PET-OMat-S (machine-learned potential) gives silver-site gold (Au_Ag) in TaCo4Ag (space group No. 216) (on 1 of 4 sublattice sites) a substitution energy E_sub of -0.6 eV. HSE12 gives Sr5Pt2Sn (space group I4/mcm) a density of states within about 0.4 eV of the Fermi energy of 0.463 states/eV per atom. PBEsol gives Ru2Co8In5Ga (space group No. 139) a net magnetic moment μ of 0.5 μ_B/atom. r2SCAN gives a neutral indium vacancy (V_In) (site 1 of 2) in Pd12AuIn3 (space group No. 123) (32 atoms per supercell) an average outward breathing displacement of the defect's nearest neighbours of -0.041 Å and a greatest distance moved by any host atom of 0.076 Å. optB88-vdW predicts that a neutral lanthanum vacancy (V_La) in LaScPd2 (space group No. 123) (32 atoms per supercell, pure elements as reference) (remark: doubtful: it includes the strain energy of another functional's geometry) has a formation energy of 0.8 eV. PBEsol gives the (101) surface of MgMo4Ir5 (space group P4/mmm) (11.0 Å film) a density of states within about 0.2 eV of the Fermi energy of 0.810 states/eV per atom. r2SCAN predicts that a neutral native calcium interstitial (Ca_i) in SrCaGa4O8 (space group No. 44) (28 atoms per supercell, pure elements as reference) has a formation energy of -0.8 eV. HISS predicts that FePd6Zn5(1 0 0) (space group No. 12) (6.5 Å thin film) (remark: doubtful: it includes the strain energy of another functional's geometry) has a specific surface energy of 1.3 J m⁻². HSE06 gives a neutral lutetium vacancy (V_Lu) (8-fold site) in Lu5Si3 (space group No. 193) (32 atoms per supercell) a density of states within about 0.4 eV of the Fermi energy of 0.313 states/eV per atom. PBEsol gives a (10-10)-oriented film of Y3Ni2CuAl3 (thickness: approx. 12 Å, indexing: ordered cell, substitution: Er for outermost Y) an E_vac − E_F of 3.0 eV. r2SCAN gives ScCo2(10-10) (space group No. 194) (8.2 Å thin film) an E_vac − E_F of 3.4 eV. LDA predicts that MgCd4Se5(1 0 0) (space group No. 82) (19.1 Å thin film) (remark: doubtful: it includes the strain energy of another functional's geometry) has a specific surface energy of 0.8 J m⁻².